Computed values

compound, system, functional, remark, result
clean α-quartz SiO2(0001) terminated with Si–O–Si bridges, "reaction WF6 → WF5* + F* (dissociative adsorption), simulation box cross-sectional area: 1.44 nm2", r2SCAN+rVV10, this method missed its lab check on barriers; another bond may react more easily; may be largely strain, activation energy of the backward reaction 0.08 eV
hydroxylated hexagonal La2O3(0001) surface with 10.0 OH/nm², "reaction O-AlEt2* + H2O → O-AlEt(OH)* + C2H6 (co-reactant's ligand exchange; following O-H* + AlEt3 → O-AlEt2* + C2H6; the grafted Al is bonded to one O and one OH of the surface), slab model with a 1.20 nm² lateral cell", ωB97M-V//r2SCAN+rVV10, r2SCAN+rVV10 missed its lab check on barriers; a higher saddle may lie on the way; the barrier may be largely the molecule's release from another site; the saddle covers only a later part of the step; the saddle covers only part of the step, reverse activation energy from the adsorbed products 2.05 eV
(110)-oriented rutile TiO2 whose chlorinated surface holds 2.6 terminal and 2.6 bridging Cl ligands per square nanometre, "etch step *TiCl2 + HF(g) → *TiCl2-F + H (on 1 O), where F is shared with Ti (HF splitting its H-F bond), 1.15 nm² cell, site where one titanium atom initially has bonds of 1.83, 1.84, 1.96 and 2.01 Å to oxygen and 2.47 and 2.50 Å to chlorine", RPBE//r2SCAN+rVV10, not checked against measurements; a higher saddle may lie on the way; includes the strain of a crowded layer; other bonds change too; sensitive to the slab's thickness; the product isn't quite the equation's; the saddle covers only a later part of the step; the saddle covers only part of the step, "reverse activation barrier, Ea,rev 0.97 eV"
an O vacancy near the interface of amorphous SiO2 on β-Ga2O3(-201), "5.1 Å into the amorphous SiO2 from interface 1, total charge +1, reaction: Si-H-Si → Si-Si + H on a nearby anion", DFT (r2SCAN), one path at one site in one model; the products have a lower arrangement; not checked against measurements, reverse energy barrier 1.62 eV; total-energy change from initial to final state 0.82 eV
clean InN(0001)-(2×2) surface with In adatoms, "reaction B(C2H5)3(g) → B(C2H5)2* + C2H5* (dissociative adsorption; B(C2H5)2 goes to the In adatom and C2H5 to the In rest atom) at an adatom and the nearest rest atom (bare In and bare In), slab model with a 1.30 nm² lateral cell", RPBE//r2SCAN+rVV10, r2SCAN+rVV10 missed its lab check on barriers; the path was followed in a higher electronic state, barrier for the reverse reaction 0.59 eV
(001) silicon with a SiO2 overlayer, "Si dangling bond (backed by three Si, a centre of the Pb family) near the interface, 0.9 Å into the Si from interface 1, total charge 0, reaction: Si-Cl + H2O → Si-OH + HCl", r2SCAN+rVV10, one path at one site in one model; the products have a lower arrangement; not checked against measurements, reverse energy barrier 0.03 eV; total-energy change from initial to final state 1.50 eV
hydroxylated monoclinic HfO2(001) with a bridging OH coverage of 7.6 per nm², "etch step *Hf + *OH + HF(g) + NH3(g) → *Hf-F + H2O(g) + NH3(g) (HF turning OH into H2O, with NH3 as the proton's relay), periodic surface cell, 1.06 nm² in area", rev-vdW-DF2//r2SCAN+rVV10, not checked against measurements; a barrierless path may exist; a higher saddle may lie on the way; the product is barely a minimum; the saddle covers only a later part of the step; the saddle covers only part of the step, reverse activation energy from the adsorbed products 0.01 eV
clean Y2O3(111) surface of the bixbyite phase, "ligand transfer O* + MoF6 → O-MoF5* + F*, which hands F to a top Y atom (originally bonded to 5 O), periodic surface cell, 1.94 nm² in area", r2SCAN+rVV10, not checked against measurements; a higher saddle may lie on the way; its electronic state is in doubt; the barrier may be largely the molecule's release from another site, "reverse activation barrier, Ea,rev 0.54 eV"
bare β-phase Si3N4 (0001) surface, "reaction HfCl4 → HfCl3* + Cl* (dissociative adsorption), slab model with a 1.50 nm² lateral cell", ωB97M-V//r2SCAN+rVV10, r2SCAN+rVV10 missed its lab check on barriers; a higher saddle may lie on the way; other bonds change too; the saddle covers only a later part of the step; the saddle covers only part of the step, barrier for the reverse reaction 2.26 eV
"Si0.5Ge0.5(100)-(2×1), with one Cl on each dimer atom", "etch step (*Ge)SiCl3 + Cl(g) → *Ge• + SiCl4(g) (Cl• breaking the last Si-Ge back bond, from the Si side; once the site has reacted with 2 Cl2), at a site where one Si atom starts bonded to Cl at 2.07, Cl at 2.07, Cl at 2.09, Cl at 2.68, Ge at 2.55 Å, 1.22 nm² cell", HSE06-D3(BJ)//r2SCAN+rVV10 with a ωB97M-V cluster correction, r2SCAN+rVV10 missed its lab check on barriers; includes the strain of a crowded layer; one random arrangement of the alloy; other bonds change too; semilocal DFT tends to lower or remove radicals' barriers, reverse activation energy from the adsorbed products 5.10 eV
AlN(10-10) with each topmost Al capped by one OH and each topmost N by one H, "etch step *Al + *NH + HCl(g) + H2O(g) → *Al-Cl + *NH-H + H2O(g) (HCl splitting its H-Cl bond over Al and NH, with H2O as the proton's relay), simulation box with 0.93 nm² in-plane area", HSE06-D3(BJ)//r2SCAN+rVV10, "not checked against measurements; a higher saddle may lie on the way; a lower path may exist; the saddle covers only a later part of the step; the saddle covers only part of the step; the surface is metastable, as it has a lower form", reverse activation energy relative to the adsorbed products 0.21 eV
a regular Si-O bond near the interface of SiO2 on the polar faces of GaN, "1.3 Å into the amorphous SiO2 from interface 1, the Ga face, (0001), of GaN against SiO2, total charge 0, reaction: Si-O + NH3 → Si-NH2 + H-O", HISS, one path at one site in one model; not checked against measurements, reverse energy barrier 3.22 eV
a regular O atom near the interface of Al2O3 on cation-terminated In0.5Ga0.5As(001), "0.5 Å into the amorphous Al2O3 from interface 1, the upper cation-terminated (001) face of In0.5Ga0.5As against Al2O3, total charge +1, reaction: H in a bond of the channel → H on the interface's O", HISS, one path at one site in one model; the bonds that change differ from those named; the products have a lower arrangement; not checked against measurements, reverse energy barrier 0.55 eV; total-energy change from initial to final state 0.46 eV
"wurtzite ZnO(10-10), fluorinated, F coverage 11.9 nm⁻²", "etch step *ZnF + *O + HF(g) + HF(g) → *ZnF-F + *O-H + HF(g), where F is shared with Zn and Zn (HF splitting its H-F bond over ZnF and O, with a second HF as the proton's relay), initial Zn coordination: O at 1.88, O at 1.93, O at 1.99, F at 2.05 Å, lateral cell area 1.34 nm²", RPBE//r2SCAN+rVV10, "not checked against measurements; a barrierless path may exist; a higher saddle may lie on the way; the saddle covers only a later part of the step; the saddle covers only part of the step; the saddle may be that of another motion; the surface is metastable, as it has a lower form", reverse activation energy relative to the adsorbed products -0.15 eV
bare (111)B face of InAs reconstructed with 2×2 periodicity, "reaction PH3(g) → PH2* + H* (dissociative adsorption) at two atoms of one trimer (bare As and bare As), slab model with a 1.92 nm² lateral cell", RPBE//r2SCAN+rVV10, r2SCAN+rVV10 missed its lab check on barriers; other bonds change too, barrier for the reverse reaction 0.53 eV
single oxygen vacancy near the interface between (100)-oriented orthorhombic Hf0.5Zr0.5O2 and the amorphous Al2O3 beneath it, "0.8 Å into the orthorhombic Hf0.5Zr0.5O2 from interface 1, total charge 0, reaction: the O vacancy + H2 → 2 H on its cations", DFT (r2SCAN), "one path at one site in one model; the bonds that change differ from those named; a carrier stays in the bands, so the reacting atoms have another charge; not checked against measurements", reverse energy barrier 0.57 eV
SiO2 on pseudomorphic Si0.75Ge0.25(110) with the in-plane lattice constant of Si, "Si dangling bond (backed by three Si, a centre of the Pb family) near the interface, 0.9 Å into the Si0.75Ge0.25 from interface 1, total charge 0, reaction: Si• + H2S → Si-SH + H", HISS, "one path at one site in one model; the bonds that change differ from those named; the released atom ends up bonded, not free; the products have a lower arrangement; not checked against measurements", reverse energy barrier 0.66 eV
bare Ta(110), "reaction Cl* + SiMe3* → SiMe3Cl (ligand's removal by a reducing agent's fragment; following SiMe3Cl → SiMe3* + Cl*; the grafted Si is bonded to three Ta of the surface), 1.23 nm² cell", rev-vdW-DF2//r2SCAN+rVV10, not checked against measurements; its electronic state is in doubt, reverse activation energy from the adsorbed products 0.13 eV
V_O close to the interface of SiO2 with unstrained Si0.25Ge0.75(001), "1.4 Å into the amorphous SiO2 from interface 1, total charge 0, reaction: Si-Si + H2 → Si-H + H-Si", r2SCAN+rVV10, one path at one site in one model; the products have a lower arrangement; not checked against measurements, reverse energy barrier 1.81 eV
pristine tetragonal SrTiO3(001) with TiO2 termination, "etch step *TiF3 + HF(g) → *TiF3-F + H (on 1 O), where F is shared with Ti, Sr and Sr (HF splitting its H-F bond; once the site has reacted with 3 HF), periodic surface cell, 1.21 nm² in area", rev-vdW-DF2//r2SCAN+rVV10, not checked against measurements; the product isn't quite the equation's, "activation energy of the reverse reaction, measured from an intermediate 1.07 eV"
GaAs(110) terminated by one OH per top Ga and one H per top As, "etch step *Ga + *AsH + HF(g) + NH3(g) → *Ga-F + *AsH-H + NH3(g) (HF splitting its H-F bond over Ga and AsH, with NH3 as the proton's relay), periodic surface cell, 1.35 nm² in area", RPBE//r2SCAN+rVV10, "not checked against measurements; other bonds change too; the surface is metastable, as it has a lower form", reverse activation energy from the adsorbed products 0.20 eV
an O vacancy near the interface of SiO2 on the polar faces of 4H-SiC, "5.2 Å into the amorphous SiO2 from interface 1, the Si face, (0001), of 4H-SiC against SiO2, total charge 0, reaction: Si-Si + a free H atom → Si• + H-Si, or a bridge of H", RPBE, "one path at one site in one model; more than one step, with one saddle converged; not checked against measurements", reverse energy barrier 1.49 eV
bare α-Al2O3(0001), "ligand transfer O* + COF2 → O-COF* + F*, which hands F to a top Al atom (originally bonded to 3 O), 1.37 nm² cell", ωB97M-V//r2SCAN+rVV10, not checked against measurements; a barrierless path may exist; a higher saddle may lie on the way; the saddle covers only a later part of the step; the saddle covers only part of the step, "reverse activation barrier, Ea,rev 1.24 eV"
"clean Si(001)-2×1, strained by +1.5% in its plane", "reaction As (adatom) + Si (top layer) → As (top layer) + Si (adatom) (an adatom's exchange into the top layer), 2.44 nm² cell", RPBE//r2SCAN+rVV10, not checked against measurements; a bare dimer is flat rather than buckled in some state; a structure isn't fully relaxed; on this stretched face a flat dimer may be lower; the path was followed in a higher electronic state, "activation energy of the reverse step, largest rise from a minimum to a saddle 1.58 eV"
"4H-SiC(0001), with one H on each top Si atom", "etch step (*C)Si(OH)3 + H2O(g) + H2O(g) → *CH + H2O(g) + Si(OH)4(g) (H2O breaking the last Si-C back bond, with a second H2O as the proton's relay; once the site has reacted with 2 H2O), 0.98 nm² cell", HSE06-D3(BJ)//r2SCAN+rVV10, r2SCAN+rVV10 missed its lab check on barriers; may include the relief of strain in an etched pit; on the hexagonally stacked one of this polytype's two terraces; other bonds change too, reverse activation energy relative to the adsorbed products 5.06 eV
vacant O site near the interface of the HfO2/SiO2 stack on the (110) face of Si, "0.9 Å into the amorphous HfO2 from interface 2, the first interface of SiO2 with HfO2, total charge +1, reaction: H in the O vacancy → the vacancy + H on a nearby anion", HISS, one path at one site in one model; the products have a lower arrangement; not checked against measurements, reverse energy barrier 1.54 eV; total-energy change from initial to final state 1.84 eV
"I-terminated Si(100)-(2×1), one I per dimer atom", "etch step F(g) → F (on its neighbour Si), with none of the surface's bonds parted (the first reaction of F• near the Si-Si dimer bond of (*Si)2(*SiI)SiI), periodic surface cell, 1.18 nm² in area", HSE06-D3(BJ)//r2SCAN+rVV10, this method missed its lab check on barriers; a barrierless path may exist; a higher saddle may lie on the way; another bond may react more easily; includes the strain of a crowded layer; its electronic state is in doubt; semilocal DFT tends to lower or remove radicals' barriers; the etchant has already bound at the start; the path was followed in a higher electronic state; the saddle covers only part of the step; the saddle may be that of another motion, "reverse activation barrier, Ea,rev 0.47 eV"
otherwise adsorbate-free GaP(110), "reaction H* + H* → H2(g) (recombinative desorption) at two top atoms that face each other across a trough (Ga-H and P-H), simulation box cross-sectional area: 1.25 nm2", rev-vdW-DF2//r2SCAN+rVV10, r2SCAN+rVV10 missed its lab check on barriers; a state may be no true minimum, reverse activation energy relative to the adsorbed products 0.72 eV
bare (110) facet of IrO2, "etch step *OH + *OH → *O + H2O(g) (H2O forming from OH and a neighbouring OH; once the site has reacted with 2 HF), periodic surface cell, 1.20 nm² in area", r2SCAN+rVV10, not checked against measurements; other bonds change too; the initial surface may have a lower form, reverse activation energy from the adsorbed products 1.46 eV
GaN (0001) face bearing H2O on one in four first-layer Ga atoms and OH on all the others, "etch step *Ga + *OH + HBr(g) → *Ga-Br + H2O(g) (HBr turning OH into H2O), periodic surface cell, 1.05 nm² in area", HSE06-D3(BJ)//r2SCAN+rVV10, "not checked against measurements; a higher saddle may lie on the way; other bonds change too; the polar slab has an unscreened field; the saddle covers only a later part of the step; the saddle covers only part of the step; the saddle may be that of another motion; the surface is metastable, as it has a lower form", reverse activation energy from the adsorbed products 0.10 eV
monoclinic ZrO2(-111) bearing 4.5 bridging OH per nm² (hydroxylated), "reaction O-Zr(NEt2)3* + H2O → O-Zr(NEt2)2(OH)* + HNEt2 (co-reactant's ligand exchange; following O-H* + Zr(NEt2)4 → O-Zr(NEt2)3* + HNEt2; the grafted Zr is bonded to two O of the surface), simulation box cross-sectional area: 1.33 nm2", RPBE//r2SCAN+rVV10, r2SCAN+rVV10 missed its lab check on barriers; other bonds change too; the barrier may be largely the molecule's release from another site, reverse activation energy relative to the adsorbed products 0.87 eV
O vacancy near the HfO2/Ga-terminated GaAs(001) interface, "0.1 Å into the GaAs from interface 1, the upper cation-terminated (001) face of GaAs against HfO2, total charge 0, reaction: the O vacancy + H2 → 2 H on its cations", r2SCAN+rVV10, one path at one site in one model; the products have a lower arrangement; not checked against measurements, reverse energy barrier 1.10 eV; total-energy change from initial to final state 0.33 eV